Simulation summary

Crystal, Space group, Case, Theory, Remark, Result
rhombohedral RuCo4NiAl2, R-3m, -, PET-OMat-S (machine-learned potential), -, bulk modulus 185 GPa
Ta3W13, Amm2, -, PET-OMAD-S (machine-learned potential), -, minimum optical phonon frequency ω_min at the Γ point (imaginary modes negative) 120.6 cm⁻¹
rhombohedral Pb3CdS2Se2, R3m, -, PET-OMAD-S (machine-learned potential), -, volume 25 Å³ per atom
trigonal ordered GaP0.5As0.375Sb0.125, P3m1, -, GFN1-xTB (tight binding), without LO-TO splitting, highest Γ-point phonon frequency 344 cm⁻¹
rhombohedral Nb6Fe7, R-3m, lattice parameters set to Nb6V7 values, PBEsol, -, total magnetic moment per atom 0.8 μ_B/atom
tetragonal MoFe2Pt, I-4m2, -, SevenNet-l3i5 (machine-learned potential), -, minimum optical phonon frequency ω_min at the Γ point (imaginary modes negative) -113.9 cm⁻¹
rhombohedral LuScO3, R3c, -, r2SCAN, -, computed band-gap energy 5.0 eV
cubic YTiCl6, Fm-3m, -, SevenNet-l3i5 (machine-learned potential), -, volume 32 Å³ per atom
In2CoSn, P63/mmc, -, MS-PBEl, -, total magnetic moment per atom 0.3 μ_B/atom
cubic Pb2FeBiO6, Fm-3m, -, HSE06, doubtful: it includes the strain energy of another functional's geometry, enthalpy of formation -1.0 eV per atom
rhombohedral Fe4CoIn2, R-3m, -, LDA, -, DOS within ~0.2 eV of EF 0.684 states/eV per atom; electron spin polarization in an energy window around EF -17.85 %; largest atomic spin magnetic moment 2.424 Bohr magnetons
C6H6O4, P21, at 1 GPa, optB88-vdW, -, electron effective mass m* 2.19 mₑ